At the HSE06+D3(BJ) level, a near-interface V_W in a-HfO2/1L WS2 (3.1 Å into the 2D WS2 monolayer from interface 2, 6 S nearest neighbours) (remark: one site in one model; one charge is only metastable; includes a wider rearrangement of the stack; not converged with the cell's size; a broken-symmetry spin state; this method missed its lab check) shows a vertical +4 → +3 transition level above the valence band maximum of monolayer WS2 of -0.03 eV, a relaxation energy after the vertical transition from charge +4 to +3 of 0.30 eV and a configuration coordinate displacement ΔQ for the +4/+3 transition of 2.8 amu^½ Å.